First-principles data

At the optB88-vdW on rev-vdW-DF2 geometries level, an ordered monolayer of the phosphonic acid C10H6F17O3P (R-PO(OH)2 → RPO3H* + ½ H2, R = 1H,1H,2H,2H-perfluorodecyl) on bare Ni(111) substrate (Γ = 3.21 molecules nm⁻², 1/cell) (remark: this kind of calculation missed its lab check; such changes were mostly too negative; noisy by about 0.05 eV) shows a change in work function on coating of 0.24 eV. According to optB88-vdW on rev-vdW-DF2 geometries, an ordered monolayer of the phosphonic acid C11H25O3P (R-PO(OH)2 → RPO3H* + ½ H2, R = undecyl) on clean RuAl(110) surface (Γ = 3.19 molecules nm⁻², 2/cell) (remark: this kind of calculation missed its lab check; r2SCAN+rVV10's magnetism here may be an artefact; such changes were mostly too negative; noisy by about 0.05 eV) has a change in work function on coating of -1.46 eV. At the optB88-vdW on rev-vdW-DF2 geometries level, an ordered monolayer of the phosphonic acid C8H19O3P (R-PO(OH)2 → RPO3* + H2, R = octyl) on bare Ir(111) (5.24 molecules per nm², 1 per cell) (remark: this kind of calculation missed its lab check; such changes were mostly too negative; noisy by about 0.05 eV) shows a change in work function on coating of -1.99 eV. According to rev-vdW-DF2, an ordered monolayer of C6H6O (R-OH → RO* + H*, R = phenyl, H* on a surface anion) on bare tetragonal SrTiO3(001), TiO2-ended (Γ = 2.2 molecules nm⁻², 2/cell) (remark: this kind of calculation missed its lab check; such changes were mostly too negative) has a change in work function on coating (the step in the vacuum level, with no band bending) of 0.10 eV. According to r²SCAN+rVV10 on rev-vdW-DF2 geometries, an ordered monolayer of the carboxylic acid C13H23F3O2 (R-COOH → RCOO* + ½ H2, R = 12,12,12-trifluorododecyl) on bare Al(111) substrate (Γ = 4.15 molecules nm⁻², 2/cell) (remark: this kind of calculation missed its lab check; such changes were mostly too negative; a thicker slab binds a little more weakly) has a change in work function on coating of -0.40 eV. At the optB88-vdW on rev-vdW-DF2 geometries level, an ordered monolayer of the carboxylic acid C5H10O2 (R-COOH → RCOO* + H*, R = butyl, H* on a surface anion) on unpassivated (110) face of rutile-structured TiO2 (Γ = 5.23 molecules nm⁻², 2/cell) (remark: this kind of calculation missed its lab check; sensitive to the slab's thickness; such changes were mostly too negative; not every molecule is bonded to the surface; protons moved, so the layer isn't quite the equation's product) shows a change in work function on coating (the step in the vacuum level, with no band bending) of -2.04 eV. According to optB88-vdW on rev-vdW-DF2 geometries, an ordered monolayer of the thiol C6H6S (R-SH → RS* + ½ H2, R = phenyl) on bare Ti(0001) substrate (Γ = 4.49 molecules nm⁻², 2/cell) (remark: this kind of calculation missed its lab check; r2SCAN+rVV10's magnetism here may be an artefact; such changes were mostly too negative; noisy by about 0.05 eV; a ring has leant over, and binds through its carbons; without spin, though the layer may be magnetic) has a change in work function on coating of -1.67 eV. According to optB88-vdW on rev-vdW-DF2 geometries, an ordered monolayer of the phosphonic acid C6H2F5O3P (R-PO(OH)2 → RPO3H* + ½ H2, R = pentafluorophenyl) on bare Pt(111) substrate (Γ = 3 molecules nm⁻², 1/cell) (remark: this kind of calculation missed its lab check; such changes were mostly too negative; noisy by about 0.05 eV) has a change in work function on coating of -0.33 eV. At the BEEF-vdW on rev-vdW-DF2 geometries level, an ordered monolayer of the thiol C18H38S (R-SH → RS* + ½ H2, R = octadecyl) on bare Ru(0001) (3.97 molecules per nm², 1 per cell) (remark: this kind of calculation missed its lab check; such changes were mostly too negative) shows a change in work function on coating of -1.36 eV. According to BEEF-vdW on rev-vdW-DF2 geometries, an ordered monolayer of the phosphonic acid C7H9O3P (R-PO(OH)2 → RPO3H* + H*, R = benzyl, H* on a surface anion) on HfO2(-111) (monoclinic, clean surface) (Γ = 4.58 molecules nm⁻², 2/cell) (remark: this kind of calculation missed its lab check; such changes were mostly too negative; a proton has passed between the heads, so the equation gives their average form) has a change in work function on coating (the step in the vacuum level, with no band bending) of -1.10 eV. According to BEEF-vdW on rev-vdW-DF2 geometries, an ordered monolayer of the carboxylic acid C13H26O2 (R-COOH → RCOO* + H*, R = dodecyl, H* on a surface anion) on bare wurtzite ZnO(10-10) (4.47 molecules per nm², 3 per cell) (remark: this kind of calculation missed its lab check; such changes were mostly too negative) has a change in work function on coating (the step in the vacuum level, with no band bending) of -0.43 eV. According to BEEF-vdW on rev-vdW-DF2 geometries, an ordered monolayer of the phosphonic acid C18H39O3P (R-PO(OH)2 → RPO3H* + ½ H2, R = octadecyl) on bare W(110) (4.04 molecules per nm², 2 per cell) (remark: this kind of calculation missed its lab check; such changes were mostly too negative) has a change in work function on coating of -2.56 eV. At the optB88-vdW on rev-vdW-DF2 geometries level, an ordered monolayer of C6H6O (R-OH → RO* + H*, R = phenyl, H* on a surface anion) on WO3(001) (monoclinic, clean surface) (Γ = 1.84 molecules nm⁻², 1/cell) (remark: this kind of calculation missed its lab check; such changes were mostly too negative; protons moved, so the layer isn't quite the equation's product) shows a change in work function on coating (the step in the vacuum level, with no band bending) of -0.96 eV. According to BEEF-vdW on rev-vdW-DF2 geometries, an ordered monolayer of the amine C6H7N (R-NH2 → RNH2*, R = phenyl) on bare Rh(111) substrate (Γ = 4.6 molecules nm⁻², 2/cell) (remark: this kind of calculation missed its lab check; such changes were mostly too negative; not every molecule is bonded to the surface) has a change in work function on coating of -1.76 eV. At the optB88-vdW on rev-vdW-DF2 geometries level, an ordered monolayer of C6H6O (R-OH → RO* + ½ H2, R = phenyl) on bare Cu(100) substrate (Γ = 4.51 molecules nm⁻², 2/cell) (remark: this kind of calculation missed its lab check; such changes were mostly too negative; noisy by about 0.05 eV) shows a change in work function on coating of -0.30 eV. At the optB88-vdW on rev-vdW-DF2 geometries level, an ordered monolayer of the carboxylic acid C7H5F9O2 (R-COOH → RCOO* + ½ H2, R = 1H,1H,2H,2H-perfluorohexyl) on clean TiN(100) surface (Γ = 3.2 molecules nm⁻², 2/cell) (remark: this kind of calculation missed its lab check; such changes were mostly too negative; noisy by about 0.05 eV) shows a change in work function on coating of 1.19 eV. According to optB88-vdW on rev-vdW-DF2 geometries, an ordered monolayer of the alcohol C8H18O (R-OH → RO* + H*, R = octyl, H* on a surface anion) on ZrO2(001) (monoclinic, clean surface) (Γ = 2.48 molecules nm⁻², 2/cell) (remark: this kind of calculation missed its lab check; such changes were mostly too negative; the surface may rebuild to a lower form) has a change in work function on coating (the step in the vacuum level, with no band bending) of -0.97 eV. According to optB88-vdW on rev-vdW-DF2 geometries, an ordered monolayer of the phosphonic acid C7H9O3P (R-PO(OH)2 → RPO3H* + ½ H2, R = benzyl) on bare Ag(111) (3.47 molecules per nm², 1 per cell) (remark: this kind of calculation missed its lab check; such changes were mostly too negative; noisy by about 0.05 eV) has a change in work function on coating of -0.48 eV.